Computed values

| formula | space group | system | lab value | functional | remark | ε(0) |
|---|---|---|---|---|---|---|
| Zn₂SiO₄-III | Pnma, no. 62 | under biaxial strain of +1% in the (010) plane | unstrained Zn2SiO4 (willemite, R-3): static permittivity = 6.6 (ceramic, microwave frequency) | DFT (PBEsol) | - | 6.8 |
| HfPbO₃ | Ima2, no. 46 | - | HfPbO3 (perovskite): static permittivity = 100 | DFT (PBEsol) | - | 29.1 |
| Sr₂SeH₂ | I4/mmm, no. 139 | - | - | AM05 | - | 13.4 |
| GeSi₃C₄ | P-4m2, no. 115 | under uniaxial strain of +1.5% in the [001] direction | - | DFT (PBEsol) | - | 10.7 |
| GeHfO₃ | R3m, no. 160 | - | - | DFT (PBEsol) | - | 15.3 |
| CdS | R3m, no. 160 | - | CdS (P63mc): static permittivity = 9.4 | r2SCAN meta-GGA | - | 9.0 |
| CuAgGa2Br8 | C2 | at 6 GPa | - | r2SCAN meta-GGA | - | 5.7 |
| delafossite CuScO₂ | R-3m, no. 166 | -2.4% strain along [1-100], no Poisson relaxation | - | r2SCAN meta-GGA | - | 12.0 |
| NaK₂RbBr₄ | P2/m, no. 10 | under biaxial strain of -1.5% in the (001) plane | - | r2SCAN meta-GGA | - | 6.3 |
| ZrSrO₃ | P2₁/m, no. 11 | - | ZrSrO3 (Pnma): static permittivity = 30 (ceramic, at 7 GHz) | r2SCAN meta-GGA | - | 7.8 |
| ceria (CeO2) | Fm-3m | +3% shear strain between [001] and [110] | unstrained CeO2 (Fm-3m): static permittivity = 21.2 (293 K, at 0.5 to 1.5 MHz) | DFT (PBEsol) | - | 28.1 |
| LiLaPtSn | F-43m | - | - | DFT (PBEsol) | doubtful | 32.6 |